Task: estimate the vdW-DF-cx result for 1T-SnSe2.
Answer: net magnetization 0.00 μ_B/atom

Q: What does r2SCANh, of the electrons alone, at long wavelengths give for SrNbO2N in Ima2?
A: The birefringence is 0.861 and the n is 2.707.

Task: estimate the an optimally tuned hybrid (PBE-based, with a spin-orbit correction) result for orthorhombic TlBaMg3V3O12 in Imma.
Answer: theoretical band gap indirectness (E_dir − E_g) from the optimally tuned hybrid 0.18 eV

Task: estimate the r2SCAN result for tetragonal LiSc2Zn4Al in P4/mmm.
Answer: resistivity ρ at 300 K 14.7 μΩ-cm

Task: estimate the r2SCAN result for cubic Ti8CN6 in Fm-3m.
Answer: ω_log (r2SCAN) 35.7 meV, defect-free London length λ_L with the r2SCAN functional 58 nm, coherence length ξ of the defect-free superconductor calculated with the r2SCAN functional 125 nm, superconducting gap variation over the Fermi surface (r2SCAN) 70 % and r2SCAN-calculated λ × mean-squared phonon energy 992 meV²

Q: What does r2SCAN give for rhombohedral GaGe2Si4As in R3m?
A: The volumetric mass density is 3.91 g cm⁻³.

Task: estimate the r2SCAN+rVV10 result for orthorhombic Li2In4AlAs3Se4 in Cmc21.
Answer: net magnetization 0.00 μ_B/atom

Task: estimate the r2SCAN+rVV10 result for the (0001) surface of MgH2 in P-3m1.
Answer: surface energy 0.09 J m⁻²

Task: estimate the r2SCAN result for the (011) surface of orthorhombic TbReCo in Cmcm.
Answer: surface energy 1.95 J m⁻²

Task: estimate the optB86b-vdW result for monoclinic CsNdCuTe3 in P21/m (remark: 4f moments left out).
Answer: net magnetization 0.00 μ_B/atom

Task: estimate the PBEsol, with HSE06's band energies result for c-Zr3N4 in I-43d.
Answer: acoustic-mode share of the resistance to electron transport, to the nearest 5 percent 10 %, electron transport lifetime τ_tr 110 fs, best-axis electron mobility from a full-matrix-element calculation 450 cm2/V·s, thermopower magnitude at an electron density of 10¹⁸ cm⁻³ from the same model 380 μV/K, DOS effective mass m*_d of electrons with HSE06 band energies 0.64 m_0 and product of the electron mobility and the 3/2 power of the relative DOS effective mass 230 cm2/V·s

Q: What does r2SCAN give for NiIrO4 in Cmmm?
A: The atomic volume is 10.2 Å³ per atom.